compound  space group  case  method  remark  result
wurtzite BeO  P6_3mc, No. 186  K interstitial defect (K_i)  DFT-HSE06  the guest may have taken a host atom's site; this charge state isn't settled  minimum K–O interatomic distance in charge state -3 2.13 Å
Y3Al5O12 garnet  -  K interstitial defect (K_i)  DFT-r2SCAN  this charge state isn't settled  minimum K–O interatomic distance in charge state 0 2.17 Å